[r²SCAN+rVV10] P2/c YTaO4(001) on Pnma CaTiO3(010): ideal work of separation (W_sep) = 2.13 J/m2, smallest cross-interface atomic separation = 2.08 angstrom, interface dipole potential = 3.45 eV
[r²SCAN+rVV10] tetragonal AlInP2(100) [zincblende (110)] with a tetragonal CdGeAs2(110) overlayer, fit 3: ideal work of adhesion = 0.95 J/m2, min. cross-interface atomic distance = 2.33 angstrom, interface dipole energy = -0.15 eV
[r²SCAN+rVV10] cubic PtSn2(111) with a tetragonal CoSn2(110) overlayer: ideal work of separation (W_sep) = 1.56 J/m2, smallest cross-interface atomic separation = 2.42 angstrom, contact potential across the interface = 0.19 eV
[r²SCAN+rVV10] P-421m AgYTe2(100) on F-43m InP(110): ideal work of separation (W_sep) = 0.68 J/m2, smallest cross-interface atomic separation = 2.50 angstrom, interface dipole potential = 0.67 eV
[r²SCAN+rVV10] fluorite-type NiSi2(111) with a rhombohedral Sb(0001) overlayer: ideal work of separation (W_sep) = 0.68 J/m2, smallest cross-interface atomic separation = 2.66 angstrom, contact potential across the interface = -0.25 eV
[r²SCAN+rVV10] tetragonal Ga2AsP(100) [zincblende (110)] with a cubic ZnSe(110) overlayer, fit 3: ideal work of adhesion = 0.57 J/m2, min. cross-interface atomic distance = 2.33 angstrom, interface dipole energy = -0.11 eV
[r²SCAN+rVV10] PbFCl-type LaSF(001) with a cubic SrHg(100) overlayer (remark: this method failed a lab check: work of separation): ideal work of separation (W_sep) = 0.92 J/m2
[r²SCAN+rVV10] cubic Ge(111) with a trigonal Hf2N2S(0001) overlayer: ideal work of separation (W_sep) = 0.97 J/m2, smallest cross-interface atomic separation = 2.03 angstrom, interface dipole potential = -0.46 eV